First-principles data

## CdLi$_2$SiSe$_2$STe (Cm, No. 8)
r2SCAN+D3(BJ) results
remark: doubtful: it includes the strain energy of another functional's geometry
formation energy from the elements: -0.92 eV atom⁻¹

## Cd$_2$ZnMgSe$_4$ (Cm, No. 8)
PBEsol+D3(BJ) results
remark: doubtful: it includes the strain energy of another functional's geometry
formation energy from the elements: -0.66 eV atom⁻¹

## Co$_3$Fe$_2$Ge (P$\bar{3}$m1, No. 164)
rev-vdW-DF2 results
remark: doubtful: it includes the strain energy of another functional's geometry
formation energy from the elements: -0.10 eV atom⁻¹

## ordered W$_{0.5}$Mo$_{0.5}$Ru (Pmmm, No. 47)
PET-OMat-S (machine-learned potential) results
formation energy from the elements: 0.06 eV atom⁻¹

## Ir$_4$YSr (F$\bar{4}$3m, No. 216)
hybrid DFT (HSE06) results
formation energy from the elements: -0.55 eV atom⁻¹

## Sn$_2$Si (P3m1, No. 156)
PET-MAD-S 1.6 (machine-learned potential) results
formation energy from the elements: 0.15 eV atom⁻¹

## La2TiInO6 (R-3)
DFT (r2SCAN) results
formation energy from the elements: -3.12 eV atom⁻¹

## WTa$_2$Si$_6$ (C222, No. 21)
SCAN+rVV10 results
remark: doubtful: it includes the strain energy of another functional's geometry
formation energy from the elements: -0.35 eV atom⁻¹

## Cs$_3$O$_4$F (I4/mmm, No. 139)
DFT (PBEsol) results
formation energy from the elements: -1.28 eV atom⁻¹

## In5Sb3Te3 (Pmm2)
LAK results
remark: doubtful: it includes the strain energy of another functional's geometry
formation energy from the elements: -0.38 eV atom⁻¹

## CdCuAgSiS$_4$ (I$\bar{4}$, No. 82)
AM05 results
remark: doubtful: it includes the strain energy of another functional's geometry
formation energy from the elements: -0.44 eV atom⁻¹

## GaCuAg$_2$F$_6$ (C2/m, No. 12)
DFT (r2SCAN) results
formation energy from the elements: -1.88 eV atom⁻¹